Calculated properties

* Si2Bi3PO14 (space group P1): MACE-MPA-0 (machine-learned potential) formation energy -1.62 eV per atom
* NiCo2FeB2 (space group Fmm2): GGA-PBE magnetic moment 0.68 μB per atom
* FeBi2ScO6 (space group R3), -1% biaxial strain in the (0001) plane: GGA-PBE calculated band gap 1.01 eV
* CdPdEu (space group Pnma): PBE+U magnetic moment 2.38 μB per atom